When a bismuth atom occupying a gallium lattice site in Ti$_2$GaN MAX phase (1 in 8) is calculated with r²SCAN+SOC, the electronic density of states near the Fermi level (within about 0.4 eV) is 0.452 states/eV per atom.
When an indium atom occupying an aluminum lattice site in TiAuAl (I4mm) (1 in 9) is calculated with SCAN (remark: doubtful: it includes the strain energy of another functional's geometry), the energy of substitution is 0.9 eV.
We ran DFT-HSE06 on the (11-20) surface of In3Al2N4As (R3m) (3.5 Å film) (remark: doubtful: it includes the strain energy of another functional's geometry) and found that its E$_{surf}$ is 0.7 J/m².
When a (001) film of PtCu2 (about 11 Å thick, with Fe for the outermost Cu) is calculated with DFT-PBEsol, the average nearest-neighbor distance is 2.582 Å, the thickness d from the bottommost to the topmost atom is 9.382 Å and the d$_{NN}$ between a substituted site and the rest of the film is 2.612 Å.
When a sheet of SnGeSe2 (P21/c) (1 layer) is calculated with DFT (LDA), the ionisation energy is 4.8 eV.
We ran DFT-HSE06 on a (100)-oriented film of Ba$_2$OHI (about 12 Å thick (on the ordered crystal's own axes), with Ca for the outermost Ba) and found that its calculated energy gap is 4.4 eV.
We ran BEEF-vdW on a neutral La-on-Rh antisite in LaRh2Zn3 (P6/mmm) (36-atom cell) and found that its electronic density of states near the Fermi level (within about 0.4 eV) is 0.554 states/eV per atom.
When V$_2$MoMn (Fm-3m) is calculated with optB86b-vdW (remark: doubtful: it includes the strain energy of another functional's geometry), the enthalpy of formation is -0.2 eV atom⁻¹.
We ran vdW-DF-cx on a (100)-oriented Ca$_2$MgPd$_2$ surface (Immm) (6.5 Å film) and found that its calculated energy gap is 0.0 eV.
We ran HISS on a (11-20)-oriented RbGdO$_2$ surface (R-3m) (3.5 Å film) and found that its largest local spin magnetic moment μ$_{spin}$ is 6.869 Bohr magnetons.
We ran rVV10 on a (100)-oriented MgPbSe$_2$ surface (C2/m) (10.1 Å film) (remark: doubtful: the gap is so narrow that the bands may be crossed or inverted) and found that its calculated energy gap is 0.1 eV.
When SrIr$_2$SnSb (P4/nmm) is calculated with MGGAC, the electronic density of states near the Fermi level (within about 0.4 eV) is 0.545 states/eV per atom.